Relaxed structures from a DFT study of these cases:
- an O vacancy with added 2 F near the interface of amorphous HfO2 on monolayer MoS2
- an O vacancy near the interface of amorphous HfO2 on monolayer MoS2

They can include metastable forms and reference structures, such as a clean host or a free molecule. Learned potentials proposed many of the starting structures, and made any amorphous part.

A periodic cell (F2H8Hf46Mo16O95S32, charge +2), relaxed in r2SCAN+rVV10:
199
Lattice="12.6898 0 0 0 10.9897 0 0 0 19.6023" pbc="T T T"
S 1.596 1.663 1.431
S 11.099 1.664 1.448
S 12.679 4.397 1.438
S 11.092 7.128 1.42
S 0.025 9.904 1.401
S 3.195 9.9 1.439
S 9.519 9.919 1.424
S 4.758 1.673 1.481
S 7.906 1.669 1.461
S 3.195 4.42 1.493
S 6.336 4.403 1.495
S 9.505 4.383 1.479
S 1.597 7.139 1.452
S 7.9 7.131 1.472
S 4.749 7.157 1.513
S 6.348 9.919 1.481
Mo 11.124 8.98 2.944
Mo 0.004 0.738 2.982
Mo 3.163 0.743 3.006
Mo 9.507 0.748 2.985
Mo 6.337 0.751 3.034
Mo 1.581 3.5 2.991
Mo 4.76 3.488 3.049
Mo 7.921 3.488 3.029
Mo 11.098 3.484 3.015
Mo 3.168 6.241 3.045
Mo 6.332 6.234 3.047
Mo 9.506 6.233 2.997
Mo 12.683 6.231 2.987
Mo 1.593 8.98 2.98
Mo 4.768 8.985 3.02
Mo 7.933 8.983 2.995
S 1.568 1.68 4.503
S 11.095 7.163 4.508
S 0.01 9.888 4.507
S 3.177 9.885 4.524
S 9.55 9.881 4.491
S 4.739 1.647 4.59
S 11.088 1.634 4.552
S 7.936 1.652 4.575
S 3.158 4.403 4.589
S 6.348 4.404 4.602
S 9.519 4.412 4.574
S 12.683 4.409 4.551
S 1.564 7.159 4.561
S 4.755 7.163 4.602
S 7.939 7.162 4.57
S 6.363 9.897 4.577
F 2.109 0.247 6.434
H 9.008 10.025 6.719
H 11.107 7.362 7.107
H 9.038 3.337 7.199
O 11.807 10.546 7.255
F 2.663 2.397 7.356
O 12.051 2.475 7.392
H 6.227 5.366 7.421
O 12.028 7.427 7.386
O 9.069 10.741 7.357
O 6.663 6.231 7.52
Hf 10.677 1.114 7.607
O 1.454 4.685 7.647
O 3.55 6.487 7.588
O 5.238 3.786 7.77
O 4.204 9.638 7.844
O 8.94 2.703 7.93
O 1.818 9.518 8.138
Hf 2.983 0.331 8.21
O 5.04 0.977 8.214
Hf 3.5 4.62 8.268
O 10.891 4.892 8.345
Hf 12.55 9.194 8.443
Hf 0.929 2.858 8.517
O 7.466 8.904 8.477
Hf 12.655 5.756 8.589
Hf 6.474 2.49 8.669
Hf 3.178 8.041 8.706
Hf 5.869 10.121 8.858
O 1.211 7.333 9.142
O 7.393 0.599 9.244
O 1.06 0.987 9.19
Hf 7.11 6.968 9.259
O 9.009 6.333 9.448
O 10.591 8.748 9.415
Hf 8.999 9.976 9.424
O 10.428 0.607 9.477
O 7.381 4.276 9.542
Hf 9.502 4.301 9.635
O 5.211 7.968 9.61
O 2.835 3.145 9.652
O 0.426 4.175 9.944
O 3.619 5.484 10.143
O 3.08 10.976 10.267
O 0.323 9.61 10.397
O 5.829 2.45 10.528
O 12.051 6.455 10.473
O 11.019 3.101 10.614
O 2.974 8.158 10.838
O 5.713 10.475 10.792
O 8.334 8.462 10.858
O 8.46 2.562 11.04
Hf 10.094 7.259 10.969
O 6.443 6.122 11.094
Hf 1.112 0.409 11.163
Hf 0.773 7.824 11.207
O 8.781 10.853 11.322
Hf 7.001 0.982 11.445
Hf 10.226 1.471 11.363
O 10.128 5.242 11.421
Hf 4.553 6.832 11.356
Hf 2.848 3.938 11.491
Hf 6.76 4.072 11.559
Hf 12.066 4.605 11.704
Hf 3.948 10.06 11.839
O 1.405 5.364 11.979
O 1.697 2.212 12.088
O 11.979 0.673 12.216
O 11.533 8.175 12.152
O 4.797 4.243 12.286
O 5.18 8.499 12.497
O 1.986 10.182 12.502
Hf 8.165 9.222 12.779
O 4.452 0.511 13.04
O 9.178 7.318 13.01
O 6.748 2.361 13.051
O 8.088 4.601 13.059
O 1.402 7.811 13.068
O 3.665 6.478 13.204
O 7.057 10.812 13.205
O 9.727 1.612 13.334
O 12.206 3.483 13.4
O 9.866 9.756 13.545
O 2.697 3.937 13.697
O 12.09 6.056 13.652
Hf 1.7 5.998 14.019
Hf 1.238 2.503 14.148
Hf 10.97 7.87 14.077
Hf 11.107 0.273 14.163
O 5.933 5.896 14.24
Hf 8.445 2.94 14.297
Hf 5.79 0.811 14.449
Hf 7.969 6.212 14.413
Hf 4.958 7.703 14.362
O 7.114 8.257 14.427
Hf 1.523 9.381 14.401
Hf 4.555 4.405 14.472
O 12.172 9.505 14.588
O 1.628 0.463 14.692
O 3.475 9.031 14.864
O 4.7 2.434 15.148
Hf 11.476 4.705 15.195
O 9.91 6.103 15.157
O 0.845 4.486 15.338
O 12.366 1.677 15.377
O 1.301 7.455 15.408
O 7.432 1.714 15.546
O 10.096 3.196 15.492
O 7.732 4.453 15.539
O 3.326 5.709 15.523
O 5.628 10.231 15.694
O 10.107 0.462 15.849
O 9.828 8.657 15.915
O 2.181 2.518 16.129
O 11.906 6.495 16.417
O 5.17 7.733 16.394
O 7.767 6.865 16.505
O 5.204 4.423 16.64
Hf 7.015 8.837 16.597
Hf 1.202 0.644 16.74
O 1.565 9.601 16.673
Hf 3.817 9.437 16.874
Hf 11.145 2.023 17.058
Hf 4.15 2.383 17.112
Hf 10.084 7.046 17.118
O 11.747 4.024 17.188
O 7.998 10.47 17.22
O 3.263 0.457 17.331
Hf 1.141 3.914 17.306
Hf 7.111 5.006 17.343
Hf 0.747 7.66 17.267
Hf 10.176 10.117 17.396
O 11.992 0.056 17.451
Hf 7.668 1.498 17.507
Hf 3.714 5.905 17.473
O 2.992 7.838 17.843
O 5.728 1.497 17.945
O 1.537 5.85 17.891
O 0.461 2.146 18.043
O 11.533 8.397 17.966
O 3.161 3.911 18.091
O 9.667 1.222 18.233
O 7.741 3.379 18.187
O 5.58 9.365 18.18
O 9.096 5.597 18.253
O 8.881 8.442 18.29
O 5.588 6.067 18.544
H 5.782 10.253 18.516
H 9.485 4.769 18.561
H 5.74 6.975 18.837
H 8.714 8.183 19.202

A periodic cell (F2H8Hf46Mo16O95S32, charge +2), relaxed in r2SCAN+rVV10:
199
Lattice="12.6898 0 0 0 10.9897 0 0 0 19.6023" pbc="T T T"
S 1.274 1.494 1.446
S 1.278 6.969 1.439
S 10.791 6.975 1.44
S 2.879 9.734 1.416
S 12.386 9.748 1.415
S 4.454 1.502 1.452
S 7.624 1.507 1.463
S 10.794 1.51 1.488
S 2.865 4.238 1.479
S 6.04 4.238 1.467
S 9.211 4.229 1.489
S 12.372 4.232 1.457
S 4.442 6.981 1.475
S 7.618 6.983 1.459
S 6.047 9.752 1.478
S 9.216 9.776 1.463
Mo 2.86 0.572 2.99
Mo 6.035 0.588 3.016
Mo 9.204 0.595 3.022
Mo 12.385 0.574 3.004
Mo 1.271 3.325 3.009
Mo 4.455 3.324 3.016
Mo 7.618 3.33 3.024
Mo 10.797 3.332 3.041
Mo 2.862 6.069 3.017
Mo 6.032 6.072 3.016
Mo 9.202 6.077 3.009
Mo 12.381 6.069 2.999
Mo 1.28 8.81 2.963
Mo 4.454 8.815 2.994
Mo 7.622 8.822 3.002
Mo 10.814 8.82 2.972
S 1.27 1.495 4.528
S 1.277 6.994 4.547
S 10.794 6.997 4.535
S 2.862 9.704 4.496
S 9.226 9.717 4.519
S 12.401 9.716 4.517
S 4.44 1.49 4.551
S 7.613 1.499 4.582
S 10.793 1.484 4.589
S 2.866 4.238 4.57
S 6.034 4.248 4.575
S 9.203 4.257 4.584
S 12.39 4.254 4.573
S 4.452 6.992 4.567
S 7.62 6.999 4.563
S 6.038 9.735 4.565
F 2.64 0.353 6.369
H 9.04 10.069 6.73
H 11.209 7.444 7.057
H 9.08 3.393 7.209
O 11.917 10.632 7.246
F 2.714 2.509 7.372
O 12.12 2.531 7.381
O 12.124 7.504 7.36
O 9.17 10.77 7.375
H 6.298 5.41 7.454
O 6.748 6.269 7.548
Hf 10.748 1.167 7.597
O 1.527 4.771 7.672
O 3.628 6.551 7.651
O 5.322 3.846 7.822
O 8.994 2.759 7.94
O 4.31 9.719 7.909
O 1.911 9.644 8.104
Hf 3.112 0.448 8.258
O 5.155 1.052 8.261
Hf 3.579 4.672 8.313
O 10.985 4.956 8.358
Hf 12.658 9.271 8.431
Hf 0.981 2.94 8.526
O 7.568 8.947 8.504
Hf 0.047 5.846 8.603
Hf 6.59 2.555 8.694
Hf 3.253 8.143 8.711
Hf 5.98 10.174 8.899
O 1.275 7.454 9.134
O 1.168 1.07 9.195
O 7.5 0.648 9.274
Hf 7.207 7.006 9.283
O 10.699 8.798 9.428
Hf 9.107 10.021 9.441
O 10.519 0.666 9.478
O 9.112 6.392 9.467
O 7.482 4.348 9.572
O 5.313 8.023 9.629
O 2.906 3.191 9.678
Hf 9.604 4.357 9.657
O 0.501 4.259 9.947
O 3.732 5.504 10.195
O 3.179 0.061 10.319
O 0.406 9.703 10.388
O 12.168 6.525 10.507
O 5.945 2.503 10.554
O 11.126 3.152 10.626
O 3.061 8.224 10.83
O 5.805 10.534 10.828
O 8.439 8.511 10.881
O 8.569 2.618 11.049
Hf 10.201 7.314 10.986
O 6.532 6.173 11.127
Hf 1.218 0.478 11.168
Hf 0.857 7.934 11.217
Hf 4.647 6.912 11.349
O 8.894 10.9 11.343
Hf 10.335 1.521 11.37
O 10.236 5.298 11.431
Hf 7.118 1.031 11.461
Hf 2.979 3.966 11.532
Hf 6.867 4.122 11.591
Hf 12.176 4.659 11.726
Hf 4.041 10.127 11.885
O 1.515 5.359 12.013
O 1.802 2.256 12.117
O 12.081 0.726 12.232
O 11.631 8.251 12.172
O 4.918 4.234 12.34
O 5.263 8.553 12.525
O 2.056 10.211 12.505
Hf 8.268 9.266 12.8
O 9.285 7.361 13.03
O 4.528 0.571 13.089
O 6.868 2.395 13.076
O 8.206 4.639 13.082
O 1.503 7.842 13.072
O 3.767 6.509 13.191
O 7.149 10.849 13.216
O 9.828 1.657 13.344
O 12.305 3.523 13.421
O 9.963 9.802 13.574
O 2.813 3.967 13.736
O 12.186 6.098 13.656
Hf 1.813 6.034 14.026
Hf 11.072 7.912 14.097
Hf 11.208 0.319 14.172
Hf 1.341 2.542 14.169
Hf 8.551 2.976 14.322
O 6.041 5.928 14.253
Hf 8.073 6.251 14.431
Hf 5.046 7.72 14.373
O 7.21 8.293 14.44
Hf 1.619 9.417 14.412
Hf 5.9 0.852 14.471
Hf 4.67 4.431 14.497
O 12.271 9.55 14.606
O 1.731 0.499 14.707
O 3.574 9.069 14.868
O 4.814 2.469 15.186
Hf 11.583 4.742 15.202
O 10.013 6.134 15.174
O 12.47 1.715 15.397
O 0.953 4.529 15.351
O 1.399 7.494 15.414
O 10.204 3.232 15.513
O 3.452 5.778 15.524
O 7.538 1.751 15.576
O 7.833 4.49 15.559
O 5.729 10.275 15.71
O 10.211 0.502 15.863
O 9.935 8.686 15.928
O 2.285 2.554 16.149
O 12.011 6.534 16.423
O 5.269 7.773 16.405
O 7.87 6.9 16.519
Hf 7.114 8.872 16.603
O 5.31 4.468 16.663
O 1.663 9.638 16.682
Hf 1.298 0.68 16.755
Hf 3.915 9.478 16.877
Hf 11.247 2.061 17.072
Hf 4.25 2.415 17.14
Hf 10.189 7.073 17.133
O 11.853 4.064 17.199
O 8.103 10.499 17.234
Hf 1.247 3.955 17.316
Hf 0.851 7.697 17.275
O 3.359 0.492 17.351
Hf 7.214 5.043 17.362
Hf 10.281 10.15 17.398
O 12.093 0.092 17.473
Hf 7.763 1.528 17.537
Hf 3.825 5.954 17.482
O 1.647 5.889 17.894
O 3.092 7.882 17.852
O 5.822 1.522 17.978
O 11.635 8.424 17.982
O 0.562 2.189 18.057
O 3.27 3.958 18.102
O 9.764 1.258 18.248
O 7.827 3.411 18.212
O 5.679 9.415 18.177
O 9.204 5.619 18.268
O 8.981 8.462 18.299
H 5.874 10.312 18.495
H 9.595 4.792 18.573
O 5.699 6.123 18.554
H 5.855 7.029 18.851
H 8.825 8.206 19.212

A periodic cell (F2H8Hf46Mo16O95S32), relaxed in r2SCAN+rVV10:
199
Lattice="12.6898 0 0 0 10.9897 0 0 0 19.6023" pbc="T T T"
S 1.534 1.701 1.428
S 12.613 4.432 1.429
S 1.53 7.178 1.426
S 11.029 7.158 1.409
S 3.133 9.948 1.419
S 9.458 9.958 1.412
S 12.653 9.95 1.389
S 4.691 1.709 1.469
S 7.844 1.698 1.455
S 11.041 1.705 1.452
S 6.278 4.427 1.487
S 9.45 4.408 1.479
S 3.132 4.457 1.473
S 4.688 7.198 1.486
S 7.843 7.164 1.454
S 6.287 9.964 1.465
Mo 11.064 9.015 2.934
Mo 3.103 0.782 3.003
Mo 6.274 0.784 3.031
Mo 9.447 0.779 2.989
Mo 12.634 0.775 2.984
Mo 1.519 3.542 2.983
Mo 4.693 3.525 3.041
Mo 7.863 3.518 3.032
Mo 11.044 3.521 3.027
Mo 3.107 6.282 3.024
Mo 6.273 6.268 3.032
Mo 9.445 6.264 2.994
Mo 12.626 6.269 2.979
Mo 1.536 9.019 2.96
Mo 4.706 9.026 3.001
Mo 7.871 9.015 2.983
S 1.503 1.733 4.514
S 1.51 7.204 4.55
S 11.034 7.201 4.505
S 3.116 9.914 4.524
S 9.486 9.905 4.486
S 12.648 9.916 4.504
S 4.671 1.684 4.591
S 7.869 1.682 4.581
S 11.026 1.661 4.568
S 3.095 4.449 4.584
S 6.28 4.442 4.597
S 9.457 4.447 4.582
S 12.633 4.456 4.56
S 4.691 7.204 4.586
S 7.873 7.197 4.562
S 6.295 9.926 4.573
F 2.088 0.305 6.498
H 8.98 10.042 6.683
H 11.301 7.383 6.875
H 8.999 3.323 7.178
O 11.846 10.558 7.288
F 2.728 2.437 7.383
O 12.061 2.48 7.439
H 6.243 5.361 7.401
O 12.128 7.429 7.372
O 9.097 10.713 7.362
O 6.676 6.221 7.535
Hf 10.693 1.111 7.565
O 3.582 6.465 7.612
O 1.479 4.679 7.661
O 5.275 3.776 7.79
O 8.924 2.711 7.929
O 4.236 9.628 7.855
Hf 3.023 0.322 8.213
O 5.08 0.967 8.216
O 1.857 9.504 8.154
Hf 3.528 4.595 8.267
O 10.918 4.889 8.35
Hf 12.592 9.191 8.438
Hf 0.962 2.849 8.517
O 7.494 8.887 8.482
Hf 12.682 5.75 8.581
Hf 6.518 2.483 8.661
Hf 3.208 8.027 8.71
Hf 5.905 10.111 8.856
O 7.423 0.583 9.245
O 1.102 0.984 9.201
O 1.25 7.311 9.162
Hf 7.136 6.949 9.262
O 10.424 0.622 9.45
O 9.038 6.327 9.448
O 10.629 8.742 9.422
Hf 9.034 9.965 9.409
O 7.406 4.283 9.552
Hf 9.529 4.295 9.629
O 5.241 7.954 9.616
O 2.867 3.134 9.675
O 0.453 4.162 9.947
O 3.652 5.47 10.153
O 3.114 10.973 10.278
O 0.356 9.6 10.401
O 5.866 2.437 10.522
O 12.078 6.445 10.47
O 11.04 3.098 10.615
O 3.007 8.153 10.843
O 5.742 10.461 10.791
O 8.364 8.451 10.857
O 8.486 2.549 11.027
Hf 10.125 7.253 10.964
O 6.473 6.113 11.108
Hf 1.147 0.401 11.162
Hf 0.8 7.814 11.206
Hf 10.253 1.46 11.342
O 8.811 10.84 11.314
Hf 7.034 0.969 11.436
O 10.155 5.237 11.419
Hf 4.583 6.824 11.354
Hf 2.88 3.935 11.499
Hf 6.789 4.058 11.559
Hf 12.091 4.596 11.698
Hf 3.976 10.049 11.841
O 1.429 5.356 11.981
O 1.729 2.2 12.095
O 12.005 0.665 12.196
O 11.562 8.162 12.151
O 4.828 4.217 12.292
O 5.211 8.491 12.498
O 2.015 10.169 12.504
Hf 8.191 9.209 12.773
O 4.483 0.5 13.041
O 6.782 2.345 13.044
O 9.206 7.305 13.006
O 8.122 4.586 13.051
O 1.433 7.8 13.067
O 3.69 6.465 13.194
O 7.087 10.8 13.199
O 9.752 1.602 13.316
O 12.235 3.476 13.393
O 9.894 9.744 13.528
O 2.723 3.93 13.701
O 12.118 6.049 13.653
Hf 1.724 5.989 14.021
Hf 11.13 0.265 14.15
Hf 1.263 2.492 14.148
Hf 10.992 7.859 14.076
O 5.96 5.884 14.224
Hf 8.472 2.925 14.293
Hf 7.996 6.2 14.408
Hf 4.984 7.689 14.36
O 7.14 8.24 14.418
Hf 1.546 9.368 14.401
Hf 5.823 0.795 14.45
Hf 4.582 4.395 14.476
O 12.195 9.497 14.572
O 1.654 0.449 14.684
O 3.496 9.012 14.857
O 4.724 2.417 15.136
O 9.937 6.087 15.149
Hf 11.501 4.692 15.195
O 0.871 4.475 15.334
O 12.388 1.666 15.359
O 1.31 7.445 15.405
O 7.46 1.701 15.541
O 10.122 3.183 15.478
O 7.75 4.441 15.522
O 3.355 5.713 15.514
O 5.648 10.208 15.675
O 10.131 0.446 15.823
O 9.859 8.635 15.891
O 2.201 2.504 16.116
O 11.931 6.471 16.421
O 5.192 7.717 16.383
O 7.793 6.847 16.488
O 5.228 4.412 16.614
Hf 7.036 8.813 16.604
Hf 1.221 0.631 16.733
O 1.585 9.587 16.665
Hf 3.843 9.423 16.869
Hf 11.167 2.003 17.049
Hf 4.173 2.368 17.103
Hf 10.114 7.038 17.116
O 11.77 4.004 17.176
O 8.02 10.452 17.179
O 3.285 0.443 17.312
Hf 1.165 3.898 17.303
Hf 7.143 4.989 17.337
Hf 0.767 7.647 17.271
O 12.016 0.039 17.426
Hf 10.201 10.107 17.381
Hf 7.692 1.476 17.509
Hf 3.737 5.894 17.471
O 3.01 7.824 17.82
O 5.748 1.485 17.918
O 1.562 5.835 17.875
O 11.553 8.391 17.941
O 0.483 2.129 18.021
O 3.185 3.898 18.063
O 9.691 1.192 18.204
O 7.779 3.359 18.151
O 9.114 5.583 18.221
O 5.601 9.342 18.16
O 8.896 8.435 18.265
O 5.611 6.017 18.514
H 9.497 4.798 18.629
H 5.8 10.201 18.561
H 5.759 6.84 18.997
H 8.732 8.208 19.187

A periodic cell (F2H8Hf46Mo16O95S32), relaxed in r2SCAN+rVV10:
199
Lattice="12.6898 0 0 0 10.9897 0 0 0 19.6023" pbc="T T T"
S 1.287 1.301 1.536
S 4.428 1.31 1.511
S 7.612 1.304 1.455
S 10.83 1.309 1.512
S 2.854 4.046 1.543
S 9.224 4.049 1.486
S 12.409 4.046 1.504
S 6.018 4.056 1.496
S 1.293 6.802 1.509
S 4.429 6.805 1.542
S 7.615 6.797 1.491
S 10.816 6.795 1.479
S 6.027 9.537 1.52
S 2.879 9.556 1.519
S 9.227 9.557 1.503
S 12.416 9.566 1.496
Mo 6.034 0.388 3.043
Mo 9.201 0.399 3.023
Mo 7.622 3.135 3.025
Mo 9.212 5.889 3.033
Mo 7.624 8.626 3.049
Mo 10.828 8.628 3.032
Mo 2.868 0.387 3.091
Mo 12.395 0.383 3.091
Mo 1.281 3.131 3.1
Mo 4.453 3.137 3.079
Mo 10.804 3.15 3.054
Mo 2.862 5.881 3.088
Mo 6.04 5.883 3.065
Mo 12.393 5.884 3.055
Mo 1.292 8.63 3.064
Mo 4.453 8.633 3.089
S 4.47 1.301 4.632
S 7.615 1.299 4.568
S 10.749 1.312 4.596
S 6.06 4.047 4.614
S 9.202 4.063 4.593
S 12.374 4.07 4.624
S 1.278 6.798 4.63
S 4.461 6.793 4.645
S 7.638 6.803 4.602
S 10.793 6.8 4.591
S 2.866 9.537 4.644
S 9.229 9.536 4.559
S 12.398 9.527 4.609
S 6.056 9.553 4.629
S 1.282 1.293 4.656
S 2.875 4.057 4.651
H 9.106 9.967 6.746
H 8.294 3.223 6.847
F 12.179 2.177 6.924
H 11.541 7.407 6.873
O 11.534 10.72 7.139
F 2.848 2.438 7.251
O 8.051 2.4 7.296
H 6.011 5.471 7.382
O 6.571 6.271 7.446
O 12.335 7.643 7.369
O 8.885 10.684 7.357
Hf 10.266 1.236 7.455
O 1.204 4.438 7.639
O 5.066 4.02 7.835
O 4.147 9.922 7.876
O 1.753 10.141 7.957
O 2.748 6.495 8.052
O 5.09 1.132 8.25
O 10.382 3.041 8.309
Hf 2.984 0.782 8.432
Hf 12.491 9.561 8.359
Hf 6.365 2.685 8.516
Hf 3.19 4.385 8.45
O 7.478 8.877 8.583
Hf 12.535 3.26 8.668
O 11.48 5.168 8.653
Hf 0.523 6.157 8.692
Hf 3.074 8.377 8.674
Hf 5.902 10.177 8.806
O 0.969 1.594 9.222
Hf 7.165 6.885 9.18
O 1.128 8.057 9.244
O 7.431 0.569 9.298
O 10.378 0.663 9.39
O 7.529 4.474 9.441
O 9.152 6.462 9.363
O 5.151 7.987 9.415
O 10.689 8.827 9.379
Hf 9.031 10.01 9.455
Hf 9.677 4.446 9.626
O 3.266 2.935 9.819
O 0.952 4.475 10.042
O 3.004 0.235 10.34
O 3.669 5.432 10.28
O 0.181 10.133 10.295
O 6.067 2.576 10.498
O 11.534 3.149 10.611
O 12.426 6.706 10.65
O 5.59 10.59 10.714
O 3.038 8.413 10.753
O 8.783 2.882 10.935
Hf 10.3 7.362 10.915
O 8.526 8.547 10.912
O 6.446 6.212 11.037
Hf 1.081 0.796 11.095
Hf 4.556 6.997 11.211
O 8.88 0.003 11.342
Hf 7.027 0.986 11.338
Hf 10.333 1.615 11.269
O 10.389 5.354 11.335
Hf 0.776 8.445 11.285
Hf 6.93 4.167 11.518
Hf 3.099 3.927 11.605
Hf 12.393 4.806 11.734
Hf 3.916 10.229 11.898
O 12.039 0.863 12.24
O 1.798 2.358 12.203
O 1.628 5.283 12.223
O 11.575 8.474 12.155
O 5.041 4.174 12.401
O 5.161 8.643 12.434
O 1.841 10.257 12.387
Hf 8.322 9.325 12.791
O 4.477 0.689 13.044
O 7 2.377 12.956
O 8.235 4.719 13.023
O 9.345 7.41 13.016
O 1.544 7.915 13.04
O 3.816 6.548 13.111
O 7.014 10.798 13.07
O 9.835 1.743 13.255
O 12.326 3.639 13.455
O 12.196 6.223 13.64
O 9.949 9.916 13.611
O 2.946 3.963 13.823
Hf 1.908 6.134 14.045
Hf 11.21 0.437 14.14
Hf 11.081 7.991 14.105
Hf 1.369 2.654 14.209
O 6.082 6.026 14.207
Hf 8.588 3.044 14.265
Hf 5.062 7.79 14.286
Hf 5.935 0.917 14.396
Hf 8.105 6.321 14.397
O 7.23 8.36 14.38
Hf 1.606 9.505 14.401
Hf 4.765 4.488 14.513
O 12.272 9.655 14.573
O 1.766 0.577 14.691
O 3.585 9.164 14.781
O 4.886 2.511 15.191
Hf 11.62 4.82 15.17
O 10.033 6.189 15.174
O 12.498 1.788 15.396
O 1.012 4.626 15.354
O 1.389 7.605 15.399
O 7.568 1.798 15.495
O 10.226 3.304 15.467
O 7.815 4.548 15.495
O 3.538 5.925 15.486
O 5.751 10.369 15.64
O 10.225 0.602 15.834
O 9.98 8.736 15.887
O 2.305 2.62 16.17
O 5.285 7.882 16.327
O 12.038 6.606 16.418
O 7.89 6.968 16.471
O 5.336 4.542 16.641
Hf 7.119 8.934 16.565
Hf 1.314 0.758 16.749
O 1.681 9.719 16.658
Hf 3.939 9.556 16.818
Hf 11.259 2.135 17.063
Hf 4.284 2.474 17.131
Hf 10.218 7.141 17.128
O 8.123 10.565 17.137
O 11.877 4.134 17.166
O 3.389 0.559 17.324
Hf 1.269 4.027 17.327
Hf 7.252 5.111 17.326
Hf 0.862 7.778 17.269
O 12.107 0.162 17.445
Hf 10.297 10.227 17.355
Hf 7.793 1.586 17.476
Hf 3.852 6.039 17.467
O 3.123 7.966 17.802
O 5.861 1.594 17.95
O 1.675 5.975 17.867
O 11.643 8.502 17.958
O 0.574 2.259 18.051
O 7.881 3.468 18.12
O 3.301 4.048 18.067
O 5.693 9.512 18.113
O 9.772 1.308 18.211
O 9.21 5.691 18.241
O 8.978 8.544 18.234
O 5.734 6.181 18.5
H 5.877 10.396 18.469
H 9.582 4.891 18.629
H 5.904 7.002 18.978
H 8.849 8.423 19.18
